With HSE06, we obtain for substitutional zinc on the aluminum site neighboring substitutional calcium on the aluminum site in wurtzite AlN (charge -1, spin 1/2, about Cs symmetry, nucleus: Al with 4 N at 1.88 to 1.90 Å, 3.21 Å from the atom with the most spin) (remark: the isotropic part lacks core polarization) a smallest-magnitude principal value of the ²⁷Al hyperfine tensor of 0.30 MHz, an intermediate-magnitude principal component of A(²⁷Al) of 0.39 MHz and a largest-magnitude principal value of the ²⁷Al hyperfine tensor of 2.25 MHz.
With HSE06, we obtain for substitutional magnesium on the aluminum site neighboring substitutional carbon on the aluminum site in alpha-Al2O3 [R-3c, rhombohedral] (charge -1, spin 1/2, about C1 symmetry, nucleus: Al with 6 O at 1.82 to 2.12 Å, 3.18 Å from the atom with the most spin) (remark: the isotropic part lacks core polarization) a smallest-magnitude principal value of the ²⁷Al hyperfine tensor of 19.4 MHz, an intermediate-magnitude principal component of A(²⁷Al) of 19.5 MHz and a largest-magnitude principal value of the ²⁷Al hyperfine tensor of 25.3 MHz.